Calculated properties

At the PBEsol level, ordered Sn0.625Ge0.375 (P-43m) shows a bulk modulus K of 49 GPa.
According to PET-MAD-S 1.6 (machine-learned potential), ordered Sc0.8Ga0.2N (R-3m) has a bulk modulus K of 212 GPa.
At the SevenNet-l3i5 (machine-learned potential) level, GaSi2VO8 (I-4m2) shows a bulk modulus K of 218 GPa.
At the MACE-MPA-0 (machine-learned potential) level, MnPtNi (P3m1) (remark: not the ground state) shows a bulk modulus K of 151 GPa.
According to PET-OMat-S (machine-learned potential), ordered Ba0.5Sr0.5ZrO3 (P4/mmm) has a bulk modulus K of 149 GPa.
At the SevenNet-l3i5 (machine-learned potential) level, InTlBi2 (P3m1) shows a bulk modulus K of 26 GPa.
At the PET-OMat-S (machine-learned potential) level, Fe2Co3MnNi2 (Pmmm) shows a bulk modulus K of 125 GPa.
At the MACE-MPA-0 (machine-learned potential) level, CaPb3 (Pm-3m) (at the lattice parameters of LaPb3) shows a bulk modulus K of 35 GPa.
At the MACE-MPA-0 (machine-learned potential) level, HfVMn (Imma) shows a bulk modulus K of 189 GPa.
According to MACE-MPA-0 (machine-learned potential), LaYAl2O6 (Imm2) has a bulk modulus K of 187 GPa.
At the PET-OMAD-S (machine-learned potential) level, KLuAg8Sb4 (C2/m) shows a bulk modulus K of 60 GPa.
According to SevenNet-l3i5 (machine-learned potential), Th3Pb2 (P4/mbm) has a bulk modulus K of 73 GPa.
According to GFN1-xTB (tight binding), SnSi3 (P-4m2) has a bulk modulus K of 80 GPa.
According to CHGNet 0.3.0 (machine-learned potential), LiTiO2 (P4/mmm) has a bulk modulus K of 150 GPa.
At the GFN1-xTB (tight binding) level, ordered Sn0.875Si0.125 (P-43m) shows a bulk modulus K of 61 GPa.
According to GFN1-xTB (tight binding), PtCo2NiSi8 (C2/m) has a bulk modulus K of 131 GPa.